Calculated properties

SrNiCl6 (R-3m, rhombohedral) by HSE (remark: doubtful: it relaxed to a cell whose proportions differ from the given one's by over 8%) → wavenumber of the lowest-lying optical phonon at the Brillouin zone centre (negative if imaginary) -27.45 cm^-1